Relaxed structures from a DFT study of Si on Ag's site at the 1/2⟨110⟩ edge dislocation in Ag (Fm-3m)

They can include metastable forms and reference structures, such as a clean host or a free molecule. Learned potentials proposed many of the starting structures, and made any amorphous part.

The defect in the dipole's cell (Ag743Si), relaxed in PBEsol with the first 500 atoms held:
744
Lattice="44.7243 0 0 0.0742 28.0606 2.4825 0 0 9.93" pbc="T T T"
Ag 2.851 1.278 0.74
Ag 17.828 1.309 0.727
Ag 5.831 1.37 0.713
Ag 8.823 1.406 0.7
Ag 11.834 1.407 0.698
Ag 14.84 1.382 0.706
Ag 26.768 0.944 0.816
Ag 29.738 0.881 0.825
Ag 32.713 0.858 0.827
Ag 35.686 0.871 0.828
Ag 38.652 0.923 0.821
Ag 41.619 1.02 0.801
Ag 23.794 1.052 0.793
Ag 44.594 1.149 0.772
Ag 20.813 1.187 0.76
Ag 2.205 8.219 0.763
Ag 18.615 8.267 0.823
Ag 4.942 8.344 0.886
Ag 15.89 8.344 0.969
Ag 7.666 8.354 1.034
Ag 10.408 8.318 1.119
Ag 13.159 8.323 1.093
Ag 7.291 3.689 1.427
Ag 10.323 3.689 1.405
Ag 13.361 3.683 1.412
Ag 16.388 3.652 1.448
Ag 22.384 3.413 1.539
Ag 1.283 3.509 1.516
Ag 19.396 3.549 1.497
Ag 4.277 3.631 1.471
Ag 36.99 10.206 1.524
Ag 39.812 10.262 1.542
Ag 28.304 3.215 1.581
Ag 31.247 3.175 1.585
Ag 34.188 3.17 1.587
Ag 37.128 3.201 1.586
Ag 25.353 3.294 1.567
Ag 40.073 3.27 1.574
Ag 43.03 3.377 1.551
Ag 42.62 10.367 1.566
Ag 0.684 10.513 1.605
Ag 39.712 17.345 1.584
Ag 3.462 10.659 1.667
Ag 6.243 10.733 1.748
Ag 17.342 10.686 1.708
Ag 42.49 17.479 1.653
Ag 0.55 17.631 1.697
Ag 3.353 17.748 1.724
Ag 6.171 17.817 1.743
Ag 14.646 17.824 1.748
Ag 9.02 10.729 1.817
Ag 11.79 10.718 1.832
Ag 14.562 10.723 1.789
Ag 8.997 17.844 1.758
Ag 11.822 17.844 1.761
Ag 8.808 5.973 2.09
Ag 11.844 5.965 2.076
Ag 14.892 5.957 2.115
Ag 17.975 5.896 2.209
Ag 5.738 5.956 2.161
Ag 41.464 5.625 2.344
Ag 23.972 5.651 2.331
Ag 44.409 5.737 2.311
Ag 21.005 5.773 2.288
Ag 2.676 5.865 2.253
Ag 29.819 5.511 2.363
Ag 32.726 5.492 2.366
Ag 35.631 5.503 2.367
Ag 38.542 5.545 2.361
Ag 26.904 5.562 2.354
Ag 38.371 12.588 2.378
Ag 41.173 12.672 2.41
Ag 43.964 12.809 2.443
Ag 7.437 27.154 2.445
Ag 10.408 27.176 2.444
Ag 13.383 27.163 2.445
Ag 2.026 12.96 2.481
Ag 4.818 13.067 2.527
Ag 40.976 19.775 2.482
Ag 40.269 26.726 2.541
Ag 43.249 26.849 2.509
Ag 1.503 26.981 2.479
Ag 19.326 27.015 2.471
Ag 4.472 27.089 2.455
Ag 16.354 27.112 2.452
Ag 7.614 13.105 2.576
Ag 10.404 13.104 2.605
Ag 13.193 13.098 2.594
Ag 15.985 13.076 2.55
Ag 43.745 19.926 2.555
Ag 1.839 20.052 2.575
Ag 4.688 20.14 2.578
Ag 7.549 20.188 2.581
Ag 10.413 20.203 2.584
Ag 13.275 20.193 2.583
Ag 34.289 26.625 2.573
Ag 37.287 26.649 2.564
Ag 1.36 1.215 3.238
Ag 4.34 1.331 3.207
Ag 19.32 1.252 3.226
Ag 7.325 1.394 3.187
Ag 10.328 1.41 3.181
Ag 13.339 1.399 3.183
Ag 16.335 1.353 3.197
Ag 34.17 7.833 3.171
Ag 37.033 7.854 3.174
Ag 39.893 7.911 3.177
Ag 42.737 8.008 3.181
Ag 0.821 8.142 3.21
Ag 39.749 14.986 3.238
Ag 28.253 0.907 3.305
Ag 31.225 0.865 3.309
Ag 34.2 0.86 3.31
Ag 37.169 0.891 3.308
Ag 25.282 0.993 3.289
Ag 40.134 0.966 3.295
Ag 22.304 1.118 3.26
Ag 43.105 1.082 3.269
Ag 19.987 8.192 3.252
Ag 3.578 8.291 3.299
Ag 42.539 15.107 3.282
Ag 0.601 15.26 3.319
Ag 17.251 8.322 3.375
Ag 6.304 8.363 3.445
Ag 3.395 15.386 3.351
Ag 6.198 15.457 3.383
Ag 9.004 15.478 3.409
Ag 11.808 15.476 3.415
Ag 14.612 15.46 3.395
Ag 0.195 22.325 3.434
Ag 3.134 22.431 3.405
Ag 6.052 22.502 3.391
Ag 8.961 22.537 3.387
Ag 11.866 22.54 3.388
Ag 14.774 22.515 3.392
Ag 14.527 8.338 3.522
Ag 41.941 22.197 3.485
Ag 9.034 8.334 3.572
Ag 11.785 8.315 3.603
Ag 38.895 22.092 3.571
Ag 5.781 3.67 3.93
Ag 8.806 3.692 3.894
Ag 11.843 3.686 3.887
Ag 14.876 3.675 3.91
Ag 23.871 3.349 4.037
Ag 41.549 3.32 4.047
Ag 44.516 3.442 4.017
Ag 20.892 3.481 4.002
Ag 2.778 3.575 3.977
Ag 17.894 3.609 3.955
Ag 38.402 10.228 4.015
Ag 41.218 10.309 4.035
Ag 26.83 3.249 4.058
Ag 29.776 3.19 4.066
Ag 32.718 3.168 4.068
Ag 35.658 3.181 4.069
Ag 38.599 3.23 4.064
Ag 44.016 10.436 4.065
Ag 2.073 10.59 4.115
Ag 41.101 17.405 4.104
Ag 4.852 10.708 4.189
Ag 15.952 10.715 4.233
Ag 43.88 17.557 4.16
Ag 1.949 17.695 4.195
Ag 4.76 17.789 4.216
Ag 7.584 17.835 4.234
Ag 10.41 17.846 4.244
Ag 13.234 17.837 4.239
Ag 43.327 24.556 4.23
Ag 1.575 24.684 4.197
Ag 4.529 24.784 4.176
Ag 7.472 24.844 4.168
Ag 16.298 24.805 4.175
Ag 10.412 24.866 4.168
Ag 13.353 24.854 4.169
Ag 7.633 10.738 4.27
Ag 10.406 10.721 4.314
Ag 13.175 10.72 4.3
Ag 37.328 24.352 4.319
Ag 40.337 24.427 4.273
Ag 16.433 5.937 4.64
Ag 7.278 5.972 4.6
Ag 10.327 5.968 4.559
Ag 13.363 5.963 4.571
Ag 19.499 5.839 4.736
Ag 4.199 5.92 4.693
Ag 28.363 5.532 4.842
Ag 31.273 5.498 4.847
Ag 34.178 5.494 4.849
Ag 37.086 5.52 4.848
Ag 25.441 5.602 4.827
Ag 40.001 5.581 4.837
Ag 22.495 5.708 4.795
Ag 42.932 5.678 4.812
Ag 1.173 5.801 4.769
Ag 39.773 12.623 4.877
Ag 42.57 12.736 4.909
Ag 0.633 12.886 4.944
Ag 39.609 19.711 4.902
Ag 2.988 27.04 4.948
Ag 5.954 27.127 4.931
Ag 14.869 27.143 4.93
Ag 17.839 27.069 4.942
Ag 8.922 27.17 4.926
Ag 11.896 27.174 4.927
Ag 3.421 13.022 4.986
Ag 6.216 13.094 5.035
Ag 42.354 19.851 5.01
Ag 38.779 26.68 5.037
Ag 41.759 26.784 5.008
Ag 44.739 26.916 4.976
Ag 20.815 26.952 4.968
Ag 9.01 13.107 5.078
Ag 11.798 13.101 5.087
Ag 14.588 13.092 5.058
Ag 0.425 19.994 5.052
Ag 3.261 20.101 5.06
Ag 6.118 20.168 5.062
Ag 8.981 20.199 5.065
Ag 11.844 20.201 5.067
Ag 14.705 20.178 5.064
Ag 35.791 26.632 5.053
Ag 44.594 1.149 5.736
Ag 20.813 1.187 5.725
Ag 2.851 1.278 5.705
Ag 17.828 1.309 5.692
Ag 5.831 1.37 5.678
Ag 8.823 1.406 5.665
Ag 11.834 1.407 5.663
Ag 14.84 1.382 5.671
Ag 35.602 7.84 5.655
Ag 38.464 7.878 5.658
Ag 41.318 7.954 5.66
Ag 44.147 8.07 5.673
Ag 2.206 8.219 5.728
Ag 41.145 15.039 5.744
Ag 26.768 0.944 5.781
Ag 29.738 0.881 5.79
Ag 32.713 0.858 5.792
Ag 35.686 0.87 5.793
Ag 38.651 0.923 5.786
Ag 41.619 1.02 5.766
Ag 23.794 1.052 5.758
Ag 18.615 8.267 5.788
Ag 43.932 15.184 5.784
Ag 1.997 15.329 5.818
Ag 4.796 15.429 5.849
Ag 4.942 8.344 5.851
Ag 15.89 8.344 5.934
Ag 7.601 15.472 5.88
Ag 10.407 15.479 5.898
Ag 13.21 15.471 5.89
Ag 43.437 22.262 5.939
Ag 1.668 22.382 5.9
Ag 4.594 22.471 5.879
Ag 7.507 22.523 5.871
Ag 10.414 22.542 5.87
Ag 13.32 22.531 5.872
Ag 16.231 22.489 5.879
Ag 7.666 8.354 5.999
Ag 40.428 22.137 6.005
Ag 10.408 8.318 6.084
Ag 13.159 8.323 6.058
Ag 4.277 3.631 6.436
Ag 7.291 3.689 6.392
Ag 10.324 3.689 6.37
Ag 13.361 3.683 6.378
Ag 16.388 3.652 6.413
Ag 28.304 3.215 6.546
Ag 25.353 3.294 6.532
Ag 40.073 3.27 6.54
Ag 22.384 3.413 6.504
Ag 43.03 3.377 6.516
Ag 1.283 3.509 6.481
Ag 19.396 3.549 6.462
Ag 36.99 10.206 6.489
Ag 39.812 10.262 6.507
Ag 42.62 10.367 6.531
Ag 39.712 17.345 6.549
Ag 31.247 3.175 6.55
Ag 34.188 3.17 6.552
Ag 37.128 3.201 6.55
Ag 0.684 10.512 6.57
Ag 3.462 10.659 6.632
Ag 42.49 17.479 6.618
Ag 8.942 24.859 6.65
Ag 6.243 10.733 6.713
Ag 17.343 10.687 6.673
Ag 0.55 17.631 6.662
Ag 3.353 17.748 6.689
Ag 6.171 17.817 6.708
Ag 8.997 17.844 6.723
Ag 11.822 17.844 6.725
Ag 14.646 17.824 6.713
Ag 41.834 24.489 6.733
Ag 0.092 24.622 6.695
Ag 3.054 24.738 6.667
Ag 6.001 24.819 6.653
Ag 14.825 24.834 6.654
Ag 17.773 24.765 6.664
Ag 11.883 24.864 6.651
Ag 9.02 10.73 6.781
Ag 11.79 10.718 6.797
Ag 14.563 10.723 6.754
Ag 38.835 24.379 6.779
Ag 11.843 5.965 7.041
Ag 5.738 5.956 7.126
Ag 8.807 5.973 7.055
Ag 14.893 5.957 7.08
Ag 2.676 5.865 7.218
Ag 17.974 5.896 7.174
Ag 29.819 5.511 7.328
Ag 32.726 5.492 7.331
Ag 35.631 5.503 7.332
Ag 38.542 5.546 7.326
Ag 26.904 5.562 7.319
Ag 41.464 5.625 7.309
Ag 23.972 5.651 7.296
Ag 44.409 5.737 7.276
Ag 21.005 5.773 7.252
Ag 38.371 12.589 7.343
Ag 41.173 12.673 7.375
Ag 43.964 12.809 7.408
Ag 2.026 12.96 7.446
Ag 40.976 19.775 7.447
Ag 1.503 26.981 7.444
Ag 19.326 27.015 7.436
Ag 4.472 27.089 7.42
Ag 16.354 27.112 7.416
Ag 7.437 27.154 7.41
Ag 10.408 27.176 7.409
Ag 13.383 27.163 7.411
Ag 4.818 13.067 7.492
Ag 7.614 13.105 7.541
Ag 15.985 13.076 7.515
Ag 43.745 19.926 7.52
Ag 1.839 20.052 7.54
Ag 4.688 20.14 7.543
Ag 7.549 20.188 7.546
Ag 10.413 20.203 7.549
Ag 13.275 20.193 7.548
Ag 34.289 26.625 7.538
Ag 37.287 26.649 7.529
Ag 40.269 26.726 7.506
Ag 43.249 26.849 7.474
Ag 10.404 13.104 7.57
Ag 13.192 13.098 7.559
Ag 10.327 1.41 8.146
Ag 13.339 1.398 8.148
Ag 34.17 7.833 8.136
Ag 37.033 7.854 8.139
Ag 39.893 7.911 8.141
Ag 42.737 8.008 8.146
Ag 22.304 1.118 8.225
Ag 43.105 1.082 8.234
Ag 1.36 1.215 8.203
Ag 4.34 1.331 8.172
Ag 19.32 1.252 8.191
Ag 7.325 1.394 8.152
Ag 16.335 1.353 8.162
Ag 0.821 8.142 8.175
Ag 19.987 8.192 8.217
Ag 39.749 14.986 8.203
Ag 42.539 15.107 8.247
Ag 28.253 0.907 8.27
Ag 31.225 0.865 8.274
Ag 34.2 0.86 8.275
Ag 37.169 0.891 8.273
Ag 25.282 0.993 8.254
Ag 40.134 0.966 8.26
Ag 3.578 8.291 8.264
Ag 17.251 8.322 8.34
Ag 0.601 15.26 8.284
Ag 3.395 15.386 8.316
Ag 6.198 15.457 8.348
Ag 6.304 8.363 8.41
Ag 9.004 15.478 8.374
Ag 11.808 15.476 8.38
Ag 14.612 15.46 8.36
Ag 41.941 22.198 8.45
Ag 0.196 22.325 8.399
Ag 3.134 22.43 8.37
Ag 6.052 22.502 8.356
Ag 8.961 22.537 8.352
Ag 11.866 22.54 8.353
Ag 14.774 22.515 8.357
Ag 9.034 8.333 8.537
Ag 14.527 8.338 8.487
Ag 38.895 22.092 8.536
Ag 11.785 8.315 8.568
Ag 2.778 3.575 8.942
Ag 17.894 3.609 8.92
Ag 5.782 3.67 8.895
Ag 8.805 3.692 8.86
Ag 11.843 3.686 8.852
Ag 14.877 3.675 8.874
Ag 26.83 3.249 9.023
Ag 29.776 3.19 9.031
Ag 32.718 3.168 9.033
Ag 35.658 3.181 9.034
Ag 38.599 3.23 9.029
Ag 23.871 3.349 9.002
Ag 41.55 3.319 9.012
Ag 44.516 3.442 8.982
Ag 20.893 3.481 8.967
Ag 38.402 10.228 8.98
Ag 41.218 10.309 9
Ag 44.016 10.436 9.03
Ag 2.073 10.59 9.08
Ag 41.101 17.405 9.068
Ag 43.88 17.557 9.124
Ag 4.529 24.783 9.141
Ag 7.472 24.844 9.133
Ag 16.298 24.805 9.14
Ag 10.413 24.866 9.133
Ag 13.353 24.854 9.134
Ag 4.852 10.708 9.154
Ag 7.633 10.737 9.235
Ag 15.952 10.715 9.198
Ag 1.949 17.695 9.159
Ag 4.761 17.789 9.18
Ag 7.584 17.835 9.198
Ag 10.41 17.847 9.208
Ag 13.234 17.837 9.203
Ag 40.337 24.427 9.238
Ag 43.327 24.556 9.195
Ag 1.575 24.684 9.162
Ag 10.405 10.721 9.279
Ag 13.175 10.721 9.265
Ag 37.328 24.352 9.284
Ag 10.328 5.968 9.524
Ag 13.363 5.963 9.535
Ag 16.434 5.937 9.606
Ag 7.278 5.973 9.566
Ag 1.173 5.801 9.734
Ag 19.5 5.839 9.701
Ag 4.199 5.92 9.658
Ag 28.363 5.532 9.807
Ag 31.273 5.498 9.812
Ag 34.178 5.494 9.814
Ag 37.086 5.52 9.813
Ag 25.441 5.602 9.792
Ag 40.001 5.581 9.802
Ag 22.495 5.708 9.76
Ag 42.932 5.678 9.777
Ag 39.773 12.623 9.842
Ag 42.57 12.736 9.874
Ag 0.633 12.886 9.909
Ag 39.609 19.711 9.866
Ag 44.739 26.916 9.94
Ag 2.988 27.04 9.912
Ag 20.815 26.952 9.932
Ag 5.954 27.127 9.895
Ag 14.869 27.143 9.894
Ag 17.839 27.069 9.906
Ag 8.921 27.17 9.89
Ag 11.896 27.174 9.892
Ag 3.421 13.022 9.951
Ag 6.216 13.094 10
Ag 9.01 13.106 10.043
Ag 14.588 13.092 10.023
Ag 42.354 19.851 9.974
Ag 0.425 19.994 10.016
Ag 3.261 20.101 10.024
Ag 6.118 20.168 10.026
Ag 8.981 20.199 10.029
Ag 11.844 20.201 10.031
Ag 14.705 20.178 10.028
Ag 35.791 26.632 10.017
Ag 38.779 26.68 10.001
Ag 41.759 26.784 9.972
Ag 11.798 13.101 10.052
Ag 35.602 7.84 10.62
Ag 38.464 7.878 10.623
Ag 41.318 7.954 10.625
Ag 44.147 8.07 10.638
Ag 41.145 15.039 10.708
Ag 43.932 15.184 10.748
Ag 1.997 15.329 10.782
Ag 4.796 15.429 10.813
Ag 7.601 15.472 10.844
Ag 4.595 22.471 10.843
Ag 7.507 22.523 10.835
Ag 10.414 22.542 10.834
Ag 13.32 22.531 10.836
Ag 16.231 22.489 10.843
Ag 10.406 15.479 10.862
Ag 13.21 15.471 10.854
Ag 43.437 22.262 10.903
Ag 1.668 22.382 10.864
Ag 40.428 22.137 10.969
Ag 3.054 24.739 11.631
Ag 6.002 24.819 11.617
Ag 14.825 24.834 11.618
Ag 17.773 24.765 11.628
Ag 8.943 24.859 11.614
Ag 11.883 24.864 11.615
Ag 38.835 24.379 11.743
Ag 41.834 24.489 11.697
Ag 0.092 24.622 11.659
Ag 21.371 8.113 0.733
Ag 28.516 10.225 1.525
Ag 31.338 10.194 1.512
Ag 34.164 10.189 1.511
Ag 25.704 10.291 1.55
Ag 22.904 10.405 1.585
Ag 20.121 10.562 1.635
Ag 25.836 17.368 1.583
Ag 23.064 17.512 1.655
Ag 20.275 17.664 1.696
Ag 17.468 17.769 1.725
Ag 32.77 19.719 2.147
Ag 30.019 19.702 2.199
Ag 35.518 19.689 2.205
Ag 32.76 12.557 2.334
Ag 35.565 12.559 2.348
Ag 38.246 19.674 2.345
Ag 27.154 12.618 2.38
Ag 29.956 12.568 2.351
Ag 24.356 12.701 2.424
Ag 27.294 19.71 2.35
Ag 21.568 12.854 2.457
Ag 18.779 12.996 2.499
Ag 24.569 19.798 2.483
Ag 25.292 26.752 2.536
Ag 22.309 26.881 2.5
Ag 21.8 19.959 2.554
Ag 18.984 20.079 2.574
Ag 16.135 20.155 2.579
Ag 31.275 26.63 2.572
Ag 28.276 26.664 2.563
Ag 34.16 14.93 3.146
Ag 31.307 7.837 3.17
Ag 25.596 7.934 3.179
Ag 28.447 7.869 3.172
Ag 22.769 8.042 3.196
Ag 31.373 14.936 3.15
Ag 36.953 14.933 3.186
Ag 25.786 15.013 3.239
Ag 28.58 14.956 3.178
Ag 22.998 15.146 3.293
Ag 20.211 15.298 3.324
Ag 17.415 15.408 3.36
Ag 20.632 22.358 3.433
Ag 17.693 22.455 3.404
Ag 23.616 22.227 3.482
Ag 26.661 22.12 3.577
Ag 29.736 22.071 3.656
Ag 32.779 22.069 3.677
Ag 35.819 22.059 3.653
Ag 29.99 17.314 3.931
Ag 32.765 17.317 3.915
Ag 35.539 17.3 3.947
Ag 29.927 10.204 4
Ag 32.751 10.189 3.992
Ag 35.578 10.194 3.999
Ag 27.108 10.251 4.02
Ag 27.221 17.332 4.024
Ag 38.32 17.309 4.024
Ag 24.301 10.339 4.051
Ag 21.511 10.483 4.09
Ag 24.452 17.434 4.119
Ag 18.733 10.634 4.151
Ag 21.668 17.593 4.162
Ag 18.871 17.723 4.196
Ag 16.057 17.802 4.22
Ag 22.229 24.588 4.223
Ag 19.253 24.715 4.192
Ag 34.3 24.343 4.347
Ag 28.232 24.367 4.321
Ag 31.26 24.35 4.346
Ag 25.22 24.457 4.271
Ag 31.395 19.718 4.64
Ag 34.147 19.709 4.646
Ag 28.658 19.687 4.75
Ag 28.556 12.585 4.845
Ag 31.358 12.562 4.822
Ag 34.162 12.555 4.82
Ag 36.968 12.568 4.844
Ag 36.884 19.672 4.752
Ag 25.753 12.649 4.884
Ag 22.962 12.777 4.923
Ag 25.937 19.736 4.907
Ag 20.175 12.93 4.96
Ag 17.383 13.046 5.007
Ag 23.191 19.883 5.007
Ag 26.784 26.701 5.034
Ag 23.799 26.816 5.002
Ag 20.398 20.025 5.051
Ag 17.562 20.123 5.06
Ag 29.773 26.642 5.051
Ag 32.783 26.625 5.056
Ag 29.975 14.943 5.644
Ag 32.766 14.933 5.625
Ag 35.555 14.928 5.645
Ag 32.738 7.833 5.653
Ag 27.02 7.897 5.658
Ag 29.876 7.85 5.654
Ag 24.179 7.983 5.668
Ag 21.372 8.114 5.699
Ag 27.186 14.963 5.686
Ag 38.351 14.95 5.694
Ag 24.397 15.076 5.753
Ag 21.607 15.224 5.79
Ag 18.816 15.361 5.825
Ag 16.014 15.44 5.861
Ag 22.117 22.296 5.937
Ag 19.158 22.411 5.898
Ag 25.128 22.171 6.005
Ag 28.202 22.075 6.109
Ag 37.354 22.066 6.1
Ag 31.267 22.076 6.154
Ag 34.296 22.063 6.155
Ag 31.376 17.319 6.403
Ag 34.149 17.31 6.407
Ag 28.516 10.227 6.493
Ag 31.337 10.198 6.477
Ag 34.164 10.19 6.476
Ag 25.704 10.293 6.519
Ag 28.607 17.314 6.467
Ag 36.928 17.296 6.466
Ag 22.906 10.411 6.551
Ag 20.122 10.563 6.6
Ag 25.856 17.371 6.585
Ag 23.067 17.515 6.624
Ag 20.276 17.664 6.664
Ag 17.468 17.769 6.692
Ag 23.722 24.521 6.73
Ag 20.737 24.656 6.689
Ag 32.782 24.348 6.834
Ag 35.817 24.341 6.819
Ag 26.726 24.399 6.78
Ag 29.741 24.351 6.819
Ag 32.772 19.719 7.113
Ag 30.029 19.717 7.158
Ag 35.519 19.69 7.171
Ag 29.953 12.58 7.316
Ag 32.758 12.561 7.299
Ag 35.564 12.559 7.313
Ag 27.298 19.68 7.314
Ag 38.246 19.674 7.31
Ag 27.154 12.62 7.352
Ag 24.361 12.719 7.389
Ag 21.569 12.855 7.423
Ag 24.564 19.82 7.441
Ag 18.78 12.997 7.465
Ag 21.801 19.959 7.52
Ag 18.984 20.08 7.54
Ag 16.136 20.155 7.545
Ag 31.275 26.63 7.537
Ag 28.277 26.666 7.527
Ag 25.292 26.753 7.501
Ag 22.307 26.883 7.467
Ag 31.307 7.839 8.134
Ag 25.596 7.934 8.144
Ag 28.447 7.868 8.137
Ag 31.364 14.943 8.112
Ag 34.155 14.931 8.113
Ag 36.951 14.933 8.15
Ag 22.77 8.044 8.16
Ag 25.802 15.037 8.217
Ag 28.57 14.972 8.158
Ag 23.006 15.148 8.254
Ag 20.215 15.299 8.29
Ag 17.417 15.408 8.324
Ag 20.632 22.357 8.398
Ag 17.693 22.455 8.369
Ag 26.661 22.103 8.538
Ag 23.611 22.233 8.451
Ag 29.734 22.067 8.623
Ag 32.779 22.067 8.644
Ag 35.82 22.059 8.618
Ag 29.945 17.316 8.908
Ag 32.744 17.317 8.879
Ag 35.53 17.299 8.912
Ag 27.109 10.249 8.987
Ag 29.926 10.207 8.965
Ag 32.752 10.19 8.956
Ag 35.577 10.195 8.964
Ag 24.303 10.344 9.015
Si 27.227 17.325 8.991
Ag 38.317 17.308 8.989
Ag 21.511 10.482 9.054
Ag 18.733 10.635 9.116
Ag 24.501 17.427 9.069
Ag 21.692 17.591 9.126
Ag 18.881 17.723 9.16
Ag 16.061 17.802 9.185
Ag 25.225 24.451 9.235
Ag 22.226 24.589 9.191
Ag 19.253 24.715 9.157
Ag 31.259 24.347 9.311
Ag 34.3 24.342 9.312
Ag 28.23 24.368 9.282
Ag 31.388 19.714 9.608
Ag 34.144 19.708 9.61
Ag 28.649 19.676 9.707
Ag 36.883 19.671 9.717
Ag 28.553 12.592 9.812
Ag 31.358 12.561 9.785
Ag 34.162 12.557 9.785
Ag 36.968 12.569 9.809
Ag 25.756 12.658 9.849
Ag 22.96 12.772 9.886
Ag 20.174 12.93 9.924
Ag 25.945 19.705 9.858
Ag 17.383 13.046 9.971
Ag 23.202 19.88 9.974
Ag 20.403 20.023 10.014
Ag 17.564 20.122 10.025
Ag 29.773 26.643 10.017
Ag 32.782 26.624 10.02
Ag 26.783 26.702 9.999
Ag 23.801 26.814 9.967
Ag 29.876 7.849 10.618
Ag 32.738 7.833 10.617
Ag 27.019 7.895 10.623
Ag 24.178 7.982 10.632
Ag 29.985 14.93 10.618
Ag 32.766 14.934 10.589
Ag 35.555 14.928 10.61
Ag 27.183 14.99 10.653
Ag 38.35 14.95 10.659
Ag 24.381 15.06 10.723
Ag 21.603 15.224 10.755
Ag 16.014 15.44 10.825
Ag 18.814 15.36 10.789
Ag 22.116 22.292 10.903
Ag 19.159 22.41 10.863
Ag 25.136 22.147 10.965
Ag 28.205 22.078 11.062
Ag 31.262 22.069 11.121
Ag 34.295 22.063 11.119
Ag 37.354 22.065 11.065
Ag 28.586 17.321 11.39
Ag 31.373 17.317 11.365
Ag 34.148 17.31 11.37
Ag 36.927 17.296 11.429
Ag 26.724 24.397 11.741
Ag 23.727 24.512 11.691
Ag 20.738 24.655 11.654
Ag 32.78 24.346 11.797
Ag 35.816 24.341 11.783
Ag 29.742 24.351 11.783
